Calculated properties

| crystal | symmetry | system | functional | remark | top optical phonon [cm-1] |
|---|---|---|---|---|---|
| Sr2LaNbO6 | R-3 | - | r2SCAN+D3(BJ) | without LO-TO splitting | 765 |
| SnGe4Si | Imm2 | under 4.5 GPa pressure | MACE-MPA-0 (machine-learned potential) | without LO-TO splitting | 366 |
| Nb2Mo2CN3 | Pm | - | SevenNet-l3i5 (machine-learned potential) | without LO-TO splitting | 665 |
| CaMg2Cd2 | I4/mmm | on the lattice of CaMg2Zn2 | DFT-PBEsol | without LO-TO splitting | 298 |